| crystal | space group | system | functional | result |
|---|---|---|---|---|
| AgNi2Pd2Sn | Imm2, #44 | - | r²SCAN | average DOS within approximately ±0.4 eV of the Fermi level 0.877 states/eV per atom |
| HfCrPt6 | P4/mmm, #123 | zirconium-on-hafnium substitution (Zr_Hf), 1 out of 4 | GGA-PBEsol | average DOS within approximately ±0.4 eV of the Fermi level 0.863 states/eV per atom; spin polarization near EF 53.86 %; M_tot per cell 11.54 Bohr magnetons; maximum spin magnetic moment on a single atom 2.978 Bohr magnetons |
| Ir4AlIn2Sn3 | P2/m | - | r²SCAN | average DOS within approximately ±0.4 eV of the Fermi level 0.321 states/eV per atom; energy relative to the composition-weighted average of Ir4In3Sn3 and Ir4Al3Sn3 in their P2/m forms -18.75 meV atom⁻¹ |
| SnW2MoS8 | P-6m2 | - | rVV10 | average DOS within approximately ±0.4 eV of the Fermi level 0.089 states/eV per atom |
| Ba2Cu4SnGe3 | C222, #21 | - | v2-sregTM | average DOS within approximately ±0.4 eV of the Fermi level 0.506 states/eV per atom |
| AuAl | I4/mcm | - | WC | average DOS within approximately ±0.4 eV of the Fermi level 0.262 states/eV per atom |
| NbNi14Zn | P4/mmm | neutral Ni vacancy (site 2 of 5), 32-atom cell | GGA-PBEsol | average DOS within approximately ±0.4 eV of the Fermi level 1.276 states/eV per atom; spin polarization near EF -41.64 %; M_tot per cell 10.6 Bohr magnetons; maximum spin magnetic moment on a single atom 0.728 Bohr magnetons |
| TaZn2Ga4 | I4/mmm, #139 | - | r²SCAN | average DOS within approximately ±0.4 eV of the Fermi level 0.340 states/eV per atom |
| Ta5Ni4P4 | P-1, #2 | neutral tantalum monovacancy (V_Ta) (11-fold site), supercell of 26 atoms | HSE | average DOS within approximately ±0.4 eV of the Fermi level 0.337 states/eV per atom |
| Hf4NbC4 | I4/m, #87 | neutral carbon monovacancy (V_C), supercell of 36 atoms | r²SCAN | average DOS within approximately ±0.4 eV of the Fermi level 0.386 states/eV per atom |
| Pt5S5Se4Te | P3m1, #156 | neutral platinum-on-selenium antisite defect (Pt_Se) (site 3 of 4), supercell of 45 atoms | r2SCAN+D3(BJ) | average DOS within approximately ±0.4 eV of the Fermi level 0.200 states/eV per atom |
| Y4Au3Al | Pmm2, #25 | indium-on-gold substitution (In_Au) (site 1 of 3), 1 out of 12 | HSE | average DOS within approximately ±0.4 eV of the Fermi level 0.620 states/eV per atom |
| Hf6AlInP2 | Amm2, #38 | - | MS-B86bl | average DOS within approximately ±0.4 eV of the Fermi level 0.633 states/eV per atom |
| NbW3S6Te2 | Cm, #8 | neutral sulfur monovacancy (V_S) (site 4 of 6), supercell of 24 atoms | r²SCAN | average DOS within approximately ±0.4 eV of the Fermi level 0.348 states/eV per atom |
| TaSn2S3Se3 | P3m1, #156 | tellurium-on-selenium substitution (Te_Se) (site 1 of 3), 1 out of 12 | HSEsol | average DOS within approximately ±0.4 eV of the Fermi level 0.205 states/eV per atom |
| ScAgGa | P31m, #157 | - | r2SCAN+SOC | average DOS within approximately ±0.4 eV of the Fermi level 0.438 states/eV per atom |
| Ni3InSnSe2 | R-3m, #166 | neutral tin-on-nickel antisite defect (Sn_Ni), supercell of 28 atoms | GGA-PBEsol | average DOS within approximately ±0.4 eV of the Fermi level 0.505 states/eV per atom |
| Mo2CuAl9 | P312 | - | r²SCAN | average DOS within approximately ±0.4 eV of the Fermi level 0.457 states/eV per atom |
| Pd3NiGa4 | R3, #146 | zinc-on-gallium substitution (Zn_Ga) (next to 6 Ga, 1 Ni and 6 Pd), 25% Zn doping | r²SCAN | average DOS within approximately ±0.4 eV of the Fermi level 0.411 states/eV per atom |
| SrAuZn11 | P-1 | neutral Zn vacancy (next to 10 Zn), 26-atom cell | GGA-PBEsol | average DOS within approximately ±0.4 eV of the Fermi level 0.362 states/eV per atom |
| Sn6Si5C | Cm, #8 | phosphorus-on-silicon substitution (P_Si) (site 5 of 5), 1 out of 15 | HSE | average DOS within approximately ±0.4 eV of the Fermi level 0.106 states/eV per atom |
| ZrCoZnIn | F-43m, #216 | neutral carbon interstitial (C_i), supercell of 32 atoms | r²SCAN | average DOS within approximately ±0.4 eV of the Fermi level 0.414 states/eV per atom; spin polarization near EF -36.46 %; M_tot per cell 4.255 Bohr magnetons; maximum spin magnetic moment on a single atom 1.357 Bohr magnetons |
| ZrAg2In | P4mm, #99 | neutral indium-on-zirconium antisite defect (In_Zr), supercell of 32 atoms | HSE | average DOS within approximately ±0.4 eV of the Fermi level 0.402 states/eV per atom |
| LaGa2Ge2 | P-3m1, #164 | - | WC | average DOS within approximately ±0.4 eV of the Fermi level 0.349 states/eV per atom |
| MgTa3Fe8 | P3m1, #156 | neutral tantalum monovacancy (V_Ta) (next to 12 Fe and 4 Ta), supercell of 36 atoms | GGA-PBEsol | average DOS within approximately ±0.4 eV of the Fermi level 1.099 states/eV per atom; spin polarization near EF -1.36 %; maximum spin magnetic moment on a single atom 1.459 Bohr magnetons |
| Cu3Au-type Pt3In | - | bismuth-on-platinum substitution (Bi_Pt), 16.7% Bi doping | TM | average DOS within approximately ±0.4 eV of the Fermi level 0.459 states/eV per atom |
| Ba2MgPd4In3 | C222, #21 | strontium-on-barium substitution (Sr_Ba), 1 out of 6 | GGA-PBEsol | average DOS within approximately ±0.4 eV of the Fermi level 0.528 states/eV per atom |
| Ta2Nb7 | C2/m, #12 | tungsten-on-niobium substitution (W_Nb) (site 1 of 4), 1 out of 28 | r2SCAN+rVV10 | average DOS within approximately ±0.4 eV of the Fermi level 1.305 states/eV per atom |
| Cu2Cr3SbS8 | R-3m | neutral Cu vacancy, 28-atom cell | r2SCAN+rVV10 | average DOS within approximately ±0.4 eV of the Fermi level 0.345 states/eV per atom; spin polarization near EF 46.92 %; M_tot per cell 16.98 Bohr magnetons; maximum spin magnetic moment on a single atom 2.849 Bohr magnetons |
| PtPdAg14 | Amm2, #38 | - | HSE | average DOS within approximately ±0.4 eV of the Fermi level 0.256 states/eV per atom |
| GeSi6C | Amm2, #38 | bismuth-on-germanium substitution (Bi_Ge), 1 out of 4 | HSE12 | average DOS within approximately ±0.4 eV of the Fermi level 0.094 states/eV per atom |
| Zr4C2SbS | P-6m2, #187 | - | r2SCAN+rVV10+SOC | average DOS within approximately ±0.4 eV of the Fermi level 0.364 states/eV per atom |